Simulation summary

Calculations on an O atom (bonded to 3 Al at 1.77 to 1.94 Å; 2.4 Å from the defect's centre; 4.5 Å into the amorphous Al2O3 from the interface) at an O vacancy (charge +2; 3.3 Å into the amorphous Al2O3 from the interface) in a stack of amorphous Al2O3 on amorphous In3GaZn2O8 with DFT-HSE06 (remark: one small model of the interface; includes a wider rearrangement of the stack) yield an oxygen partial atomic charge (IAO scheme, ground state) of -0.89 e. With DFT-HSE06, we obtain for an O atom (bonded to 1 C at 1.45 Å and 1 Si at 1.64 Å with an angle of 124°; 3.1 Å from the defect's centre; 1.1 Å into the amorphous SiO2 from the interface) at interstitial H (charge 0; spin moment 1 μB; 0.1 Å into the 4H-SiC from the interface) in a stack of SiO2/4H-SiC(1-100) (remark: one small model of the interface) an oxygen partial atomic charge (IAO scheme, ground state) of -0.65 e. With DFT-HSE06, we obtain for an O atom (bonded to 1 H at 0.98 Å, 1 Ga at 1.99 Å and 1 In at 2.20 Å; bonded to the added H; 5.3 Å into the amorphous InGaZn4O7 from the interface) at Al on Zn's site with added H (charge +2; 3.6 Å into the amorphous InGaZn4O7 from the interface) in a stack of a-HfO2/a-InGaZn4O7 stack (remark: one small model of the interface) an oxygen partial atomic charge (IAO scheme, ground state) of -0.79 e. With DFT-HSE06, we obtain for an O atom (bonded to 3 Hf at 2.03 to 2.18 Å; 3.8 Å from the defect's centre; 3.9 Å into the amorphous HfO2 from the interface) at an O vacancy (charge -2; 0.5 Å into the amorphous HfO2 from the interface) in a stack of a-HfO2/a-Al2O3 stack (remark: one small model of the interface; includes a wider rearrangement of the stack) an oxygen partial atomic charge (IAO scheme, ground state) of -0.77 e.